crystal, symmetry, case, functional, remark, result
Au4Pt2Ba, "I4/mmm, no. 139", -, HSE03, without LO-TO splitting, highest zone-center phonon frequency 153 cm⁻¹
TaNiCuAl, F-43m, -, LDA, -, bulk modulus 206 GPa
Sn2SiSe6, R-3, on the lattice of Sn2GeSe6, LDA, without LO-TO splitting, highest zone-center phonon frequency 353 cm⁻¹
Sr4SbPBr2, I-4m2, -, LDA, doubtful, static dielectric constant 14.8
ordered TiS0.5Se1.5, "Pm, no. 6", -3% uniaxial strain along [100], rVV10, -, lattice constant a 5.840 Å; lattice constant b 3.556 Å; lattice constant c 6.158 Å; density 4.736 g/cm³; mean distance to the nearest neighbour 2.508 Å; shortest distance from Se to its first shell of neighbours 2.569 Å
CoTi2Na3O6, "C2/m, no. 12", -, r2SCAN, -, mean distance from Co to its 6 nearest neighbours 2.186 Å; mean distance from Ti to its 6 nearest neighbours 1.998 Å
Ba2As, "I4/mmm, no. 139", "+3% biaxial strain in the (100) plane, other dimensions held", HSE06, without LO-TO splitting, highest zone-center phonon frequency 122 cm⁻¹
K2NiF4-type ZrBa2O4, -, -3% biaxial strain in the (001) plane, SevenNet-l3i5+D3(BJ) (machine-learned potential), -, lowest optical phonon at the zone centre (negative if imaginary) 88.73 cm⁻¹
ordered In3P0.5Sb0.5Bi2, "P3m1, no. 156", -, PBEsol, -, bulk modulus 40 GPa
In3Ti5, "Cmmm, no. 65", -, rSCAN, -, density of states within about 0.2 eV of the Fermi level 1.103 states/eV per atom
Zn2AgPd, "Fm-3m, no. 225", -, AM05, -, volume 14.3 Å³ per atom
ordered Bi2Te1.5S1.5, "Pmn21, no. 31", -, r2SCAN+D3(BJ), without LO-TO splitting, highest zone-center phonon frequency 280 cm⁻¹